{"compound": "Zr6SiP2", "space_group": "P-62m", "method": "r2SCAN", "ρ_calc [g/cc]": 6.170, "average nearest-neighbor distance [angstrom]": 2.750, "unit-cell parameter a [angstrom]": 7.183, "lattice parameter c [angstrom]": 3.839, "⟨d_NN⟩ (P site, 9-fold coordination) [angstrom]": 2.838}
{"compound": "ZrSeTe", "space_group": "I212121, #24", "method": "HSE06", "ρ_calc [g/cc]": 4.242, "average nearest-neighbor distance [angstrom]": 2.603, "unit-cell parameter a [angstrom]": 6.332, "cell length b [angstrom]": 6.478, "lattice parameter c [angstrom]": 11.37, "⟨d_NN⟩ (Zr site, 4-fold coordination) [angstrom]": 2.640}
{"compound": "GaIn2BN4", "space_group": "R3m, #160", "method": "HSE06", "ρ_calc [g/cc]": 6.322, "average nearest-neighbor distance [angstrom]": 1.846, "unit-cell parameter a [angstrom]": 3.232, "lattice parameter c [angstrom]": 31.90, "⟨d_NN⟩ (Ga site, 4-fold coordination) [angstrom]": 1.961}
{"compound": "AlSb", "space_group": "Cmcm, #63", "method": "PBEsol", "ρ_calc [g/cc]": 5.373, "average nearest-neighbor distance [angstrom]": 2.804, "unit-cell parameter a [angstrom]": 5.609, "cell length b [angstrom]": 6.316, "lattice parameter c [angstrom]": 5.189, "shortest interatomic distance involving Al [angstrom]": 2.804, "experiment": "AlSb (cubic, F-43m): density 4.26 g/cm³ (298 K)"}